Compound & Symmetry & System & Method & Remark & Result \\
\hline
gas-phase dissociative ionization e⁻ + Zr(OMe)4(PH3) → Zr(OMe)4 + PH3⁺ + 2 e⁻ & - & - & r2SCAN-D4//ωB97X-D3(BJ) & not checked against measurements & E$_{th}$ (thermochemical, 0 K) 9.78 eV \\
wurtzite ZnO(0001) slab between two RhAl(110) contacts held at equal potential & - & 8 cation layers, CsCl-type RhAl pseudomorphic to the film, single ferroelectric domain, abrupt junctions & r2SCAN+rVV10 & the same calculation in HSE06 missed its lab check; the electrode is strained by up to 6.0%; carriers spilled into the film in r2SCAN+rVV10, so barriers and fields reflect a pinned band edge, not the interface & electron barrier height for polarization directed away from the interface -1.00 eV; n-type Schottky barrier with polarisation pointing towards the interface 0.23 eV; depth of the valence-band maximum below the electrode Fermi level (P away from the interface) 2.19 eV; p-type Schottky barrier with polarisation pointing towards the interface 0.96 eV \\
non-crystalline Ga-Zn oxide of metal composition Ga:Zn = 1:2 & - & Ga atom (bonded to 4 O at 1.79 to 1.90 Å), defect-free, melt-quenched sample 6 & HSE06 on r2SCAN geometries & such values missed their lab check; a learned potential made the glass & ⁷¹Ga quadrupolar coupling constant C_Q -20.6 MHz \\
4H-silicon carbide & No. 186 & osmium incorporated on the silicon sublattice, 4H phase, S = 1/2 center at the Si h site, net charge -1 e, local symmetry close to Cs & r2SCAN on HSE06 geometries & - & total carbon spin population 0.32 electrons; total osmium spin population 0.35 electrons; total silicon spin population 0.33 electrons \\
aqueous [CrO2(C3H3O4)(OH)] & - & tetrahedral, singlet, ligand bound by 1 carboxyl O, protonated at carboxyl O; ligand, in any protonation state: malonate & B3LYP-D4/C-PCM with no outer waters & - & max. harmonic vib. freq. 3690 cm⁻¹ \\
LaF$_3$(0001) & - & ligand transfer F* + Al(CH3)3 → CH3* + AlF(CH3)2, which hands CH3 to a top La atom (originally bonded to 9 F; already with 1 CH3 in place of as many F), surface area of 1.33 nm² per cell & r2SCAN+rVV10 & - & zero-point energy contribution to the activation energy from the adsorbed state -0.02 eV; zero-point vibrational energy correction to the TS energy, with separated reactants as the zero of energy 0.06 eV; zero-point correction to the adsorption energy before reaction 0.08 eV \\
amorphous In-Ga-Zn oxide (In:Ga:Zn = 2:3:1) & - & Ga atom (bonded to 4 O; 3.56 Å from the defect) at interstitial H (charge +1; as a hydroxyl; nearest metals Ga at 2.6 Å, In at 2.7 Å, In at 2.7 Å, Zn at 3.2 Å and Ga at 3.2 Å) & r²SCAN & not checked against measurements; a learned potential made the glass; includes a lasting rearrangement of the glass; without the cell's charged background, about 0.2 eV higher per unit of positive charge; with the core hole its sign may differ & initial-state ΔBE(Ga 1s) vs. the Ga mean in the defect-free film 0.10 eV; change in the atom's initial-state Ga 1s binding energy on introducing the defect 0.06 eV \\
Ti$_2$AlC & No. 194 & chlorine trapped by the titanium vacancy, Cl coordinated by 3 Ti, one Al displaced from its lattice site onto the Ti sublattice & RPBE on rescaled r2SCAN geometries & not checked against measurements; the lone vacancy reconstructs, with one Al atom moved from its own site to a site of Ti & binding energy E$_b$ between the vacancy and the Cl interstitial (zero-point vibrations omitted, positive if binding is favourable) 3.45 eV; Cl–vacancy binding energy (relative to interstitial Cl, positive for attraction, with r2SCAN ZPE correction) 3.47 eV \\
amorphous InGaZnO$_4$ with 6.9 OH/nm² & - & band of the W-F stretch of F bonded to W (mixed with the bend of OH bonded to Ga and W; the higher in wavenumber of 2 such; one mode per cell) at the reacting site after the step O-H* + WF6 → O-WF5* + HF, in-plane cell area of 1.2 nm² & GGA-PBEsol & not checked against measurements; one small patch, and a learned potential made the glass; the product may have lower forms & absolute IR intensity A per cell (E-field perpendicular to the surface) 15 km/mol \\
cassiterite (stannic oxide) & - & molybdenum incorporated on the tin sublattice, charge 0, spin 1, about C2h symmetry, nucleus: Sn with 6 O at 2.06 to 2.07 Å, 3.72 Å from the atom with the most spin, mean of 2 alike & HSE & - & ∫(ρ↑ − ρ↓) dV over the atom's Voronoi cell 0.004 electrons; s contribution to the site's PAW-sphere spin magnetisation 0.004 electrons; p contribution to the site's PAW-sphere spin magnetisation 0.002 electrons; d-orbital spin population in the atom's PAW sphere 0.001 electrons \\
reaction Rh(CH2CHCH2)(CO)2* → Rh(CH2CHCH2)(CO)* + CO* on Si-terminated MnP-type RhSi(011) (axes b < a < c) precovered with 7.6 Cl per nm² & - & in-plane cell area 1.58 nm² & rev-vdW-DF2 & this method missed its lab check on clean surfaces' barriers; the layer rearranges into a higher form than its reference, and a lower one may exist; the clean surface's value is doubtful & ΔE$_a$,app (covered − clean), with gas-phase reference states 1.31 eV \\
step Si$_3$H$_8$* + Cl* → SiH$_3$SiH$_2$SiH$_2$* + HCl* on Si-terminated TaSi$_2$(10$\bar{1}$2) at a pre-existing Cl coverage of 7.9 per nm² & - & in-plane cell area 1.53 nm² & rev-vdW-DF2 & the layer has a lower arrangement that the search missed; the barrier may be too high, as the path starts above the reactants' lowest state; the surface itself rearranges; the layer rearranges into a higher form than its reference, and a lower one may exist; may include a further rebuilding of the surface & length of the breaking Si-H bond in the transition state 1.99 Å; length of the forming H-Cl bond in the transition state 1.45 Å; ν‡ (magnitude of the imaginary frequency, fixed slab) 368 cm⁻¹; q$_{ads}$(TS), net Bader charge -0.30 e; E$_{ZPE}$(TS) − E$_{ZPE}$(IS) -0.11 eV \\
β-Si3N4 & P63/m & Cd on Si's site, charge 0, spin 1, about Cs symmetry, nucleus: N with 2 Si at 1.71 Å and 1 Cd at 2.13 Å, 3.22 Å from the atom with the most spin & HSE & - & p contribution to the site's PAW-sphere spin magnetisation 0.446 electrons \\
2H-MoS$_2$ (P63/mmc) substitutionally doped with antimony to 3.7×10²⁰ cm⁻³ (1% of the sulfur sites) & - & bulk layered compound, periodic impurities in the neutral charge state, lattice vectors from r2SCAN+rVV10 before doping, SOC off & LAK on r2SCAN+rVV10 geometries & the same calculation in HSE06 missed its lab check & c-axis optical effective mass of the pure host with the Fermi level rigidly shifted to give the same hole density 0.886 m_e; optical mass m*$_{opt}$ normal to c (undoped host, rigid bands, same hole concentration) 0.736 m_e \\
α-cristobalite SiO$_2$(101) with a single-silanol density of 4.9 nm⁻² & - & band of the O-H stretch of weakly hydrogen-bonded OH bonded to Si (the highest in wavenumber of 3 such; one mode per cell) at the reacting site after the step Hf-O-H* + HfCl4 → Hf-O-HfCl3* + HCl (earlier: HfCl4 binds at O-H and loses Cl as HCl, then H2O replaces the grafted group's Cl with OH, releasing HCl (three times)), in-plane cell area of 1.6 nm² & r2SCAN+rVV10 & such values missed their lab check in r2SCAN+rVV10; the product may have lower forms & harm. freq. 3745 cm⁻¹; harmonic frequency of the deuterated isotopologue (D replacing H) 2728 cm⁻¹ \\
clean Ir(111) & - & O atom (in C3NiO3; bonded to C; O-C 1.16 Å; one of 2 alike) of the adsorbed product of the step Ni(CO)4 → Ni(CO)3* + CO*, at a coverage of 0.98/nm² & r2SCAN ΔSCF on r2SCAN+rVV10 geometries & its lab check passed, but had no case like this; the product may have lower forms & O 1s BE (vs. E$_F$, one-point calibration to experiment) 531.29 eV \\
initially clean amorphous Al$_2$O$_3$ with 7.2 O atoms per nm² replaced by S & - & reaction O(surface) + 1/2 S2(g) → S(surface) + 1/2 O2(g), surface area of 1.11 nm² per cell & HSE06//r2SCAN+rVV10 & not checked against measurements; a rebuilt layer, which a real surface needn't reach; one patch of a glass that a learned potential made & mean reaction energy between zero coverage and this coverage 2.25 eV \\
hydroxylated monoclinic HfO2(-111), with 2.3 terminal OH and 2.3 bridging OH per nm², after 4.6 exchanges per nm² of OH for Cl & - & one impact of a neutral 25 eV Ar atom, incident along the normal, aimed at a point 0.1 Å from the highest Hf atom, on a line that passes 1.97 Å from Cl 1.2 Å above the top and 0.10 Å from Hf 0.3 Å below the top, slab at 0 K & r2SCAN molecular dynamics & not checked against measurements; one trajectory, not a mean & final number of broken substrate bonds 0.00 \\
non-crystalline In-Ga oxide of metal composition In:Ga = 1:1 & - & O atom (bonded to 2 In and 1 Ga at 1.86 to 2.20 Å), defect-free, melt-quenched sample 7 & HSE06 on r2SCAN geometries & such values missed their lab check; a learned potential made the glass & ¹⁷O quadrupolar coupling constant C_Q 5.67 MHz \\
Si(100)-(2×1), with one Cl on each dimer atom & - & surface Si atom (bonded to 3 Si, and to N of the adsorbate; 1.7 Å below the adsorbate-free surface's top heavy atom) beside reacted Al(NMe2)3 (turned into C6H18AlClN3 (with Cl from the slab, on Si)), coverage 0.85 per nm² & r2SCAN+rVV10 & other products may be lower & shortest Si–Si bond length 2.39 Å; longest Si-Si bond distance 2.47 Å; substrate–adsorbate bond distance d(Si–N) 1.85 Å \\
the reaction Rh(MeCp)(chd)* → Rh(cyclo[C(CH2)CHCHCHCH])(chd)* + H* on Rh(111) precovered with 5.7 NH per nm² & - & 1.57 nm² cell, chd: 1,3-cyclohexadiene & r2SCAN+rVV10//rev-vdW-DF2 & the same calculation in rev-vdW-DF2 missed its lab check on clean surfaces' barriers; the barrier may be far too high, as the path may not begin at the reactant's lowest pose; the slab's lower magnetic state isn't used & activation barrier relative to the adsorbed reactant 0.87 eV \\
cobalt (Co) & No. 194 & pure shear stress on the (11$\bar{2}$2) plane in the [$\bar{1}$$\bar{1}$23] direction & GGA-PBEsol & - & true shear stress at a shear strain of 14.9% 12.5 GPa; true shear stress at a shear strain of 15.8% 12.0 GPa; true shear stress at a shear strain of 17.5% 10.2 GPa \\
Zn_1 on clean MgO(100) & - & - & r2SCAN+rVV10 & this method missed its lab check on barriers & lowest-barrier direction's hop activation energy 0.061 eV \\
GaN(10-10), with one F on each top Ga and one H on each top N, after replacing 4.1 N per nm² by 3 F each & - & 0.99 nm² cell & r2SCAN+rVV10 & - & mean q$_{Bader}$ of added F (bound to 3 Ga, at least one of them > 0.6 Å above the F) -0.80 e; mean length of the bonds from added F to its Ga neighbours (3 bonded, one or more over 0.6 Å higher than the F) 2.108 Å \\
rhombohedral InGaZnO$_4$ (R3m) with Sc substituting for 11.1% of the Ga (1.4×10²¹ dopants per cm³) & - & Ga and Zn each in their own layers, periodic dopant array in the neutral charge state, lattice constrained to that of the undoped crystal (r2SCAN) & r²SCAN & not checked against measurements & average linear lattice strain if the cell were allowed to relax 0.283 %; fractional change in the c lattice constant if the supercell were relaxed 0.324 %; strain normal to the c axis if the cell were allowed to relax 0.263 %; doping-induced linear strain coefficient β (ε = βN) 2.08 Å³; computed band gap change due to dopant-induced lattice strain alone -0.034 eV \\
monoclinic ZrO2 & P21/c & Ti on Zr's site, net spin 2 μB at charge +2 and 1 μB at charge +1 & HSE06 + one-dimensional multiphonon theory & the same atoms are lower as another defect; the host also self-traps holes; from an extrapolated curve; such values missed their lab check badly, and real capture can be far faster & hole trapping cross-section at room temperature, direct multiphonon mechanism, trap charge +1 before capture 6.2e-20 cm²; hole trapping cross-section at 150 K, direct multiphonon mechanism, trap charge +1 before capture 4.5e-22 cm²; hole trapping cross-section at 450 K, direct multiphonon mechanism, trap charge +1 before capture 7.1e-19 cm²; direct multiphonon rate coefficient for hole capture at room temperature into the defect with initial charge q = +1 4e-13 cm³/s; thermal activation energy of σ$_p$ near 300 K, hole capture by the defect in charge state +1 0.17 eV \\
amorphous In-Ga oxide (In:Ga = 1:5) & - & O atom (bonded to 3 Ga at 1.85 to 2.02 Å), defect-free, quenched sample 7 & r²SCAN & such values missed their lab check; a learned potential made the glass & ¹⁷O quadrupolar coupling constant C_Q 5.35 MHz; EFG asymmetry parameter η 0.68 \\
(001)-(2×1) surface of Ge, clean away from the reaction site & - & reaction CH2* → CH* + H* (decomposition of an adsorbed fragment; the group's H moves to a surface Ge atom that is two bonds from its site) bridging the two atoms of one dimer (Ge and Ge), A = 2.56 nm² per surface cell & rev-vdW-DF2//r2SCAN+rVV10 & r2SCAN+rVV10 missed its lab check on barriers; other bonds change too; the surface rearranged as it relaxed & E$_a$ from the start of the path 2.43 eV; reverse barrier 0.83 eV \\
unmodified RuAl (110) surface & - & ordered monolayer of the alcohol C18H38O (R-OH → RO* + ½ H2, R = octadecyl), 3.99 × 10¹⁴ molecules/cm², 1 per cell & BEEF-vdW on rev-vdW-DF2 geometries & not checked against measurements; r2SCAN+rVV10's magnetism here may be an artefact & average reaction energy per adsorbate (uncoated surface and gas as reference, negative = favourable) -2.02 eV; work function of the bare surface 4.90 eV \\
amorphous indium gallium zinc oxide with an atomic ratio of In:Ga:Zn = 2:1:2 & - & H atom (neighbours Ga at 1.71 Å (which has 4 O), Ga at 1.87 Å (4 O); nearest O at 2.45 and 2.65 Å) at an O vacancy holding one H (charge -1; as H on metal; the missing O was bonded to 2 In and 1 Ga; nearest metals Ga at 1.6 Å, In at 1.6 Å, In at 2.8 Å, Ga at 3.2 Å and Zn at 3.5 Å) & LAK on r2SCAN geometries & such values missed their lab check, which had only other elements; a learned potential made the glass; it may ionize in a larger cell; metals trap two of the electrons, and in HSE06 such forms are almost never as stable as charge +1 & NQCC C_Q for ²H 0.071 MHz; EFG asymmetry parameter η 0.09 \\
reaction Ru(C6H6)(chd)* + O* → Ru(cyclo[CCHCHCHCHCH])(chd)* + OH* on Ru(10-15) precovered with 5.9 O per nm² & - & 1.69 nm² cell, chd: 1,3-cyclohexadiene & RPBE//rev-vdW-DF2 & the layer rearranges into a higher form than its reference, and a lower one may exist; the search may have missed a lower arrangement of the layer; the clean surface's cell may differ in width & ΔE$_a$,app (covered − clean), with gas-phase reference states 1.80 eV \\
amorphous In-Ga oxide (In:Ga = 3:1) & - & In atom (with a share of the trapped electrons; neighbours O at 2.07, 2.13, 2.15 and 2.45 Å; nearest metal In at 2.91 Å; 2.76 Å from the defect) at interstitial H (charge -1; as a hydroxyl; nearest metals Ga at 2.7 Å, Ga at 2.7 Å, In at 2.8 Å, In at 2.8 Å and Ga at 3.2 Å) & r²SCAN & not checked against measurements; a learned potential made the glass; metals trap two of the electrons, and in HSE06 such forms are almost never as stable as charge +1; includes a lasting rearrangement of the glass; without the cell's charged background, about 0.2 eV higher per unit of positive charge; with the core hole its sign may differ & initial-state ΔBE(In 1s) vs. the In mean in the defect-free film 0.14 eV; change in the atom's initial-state In 1s binding energy on introducing the defect 0.30 eV \\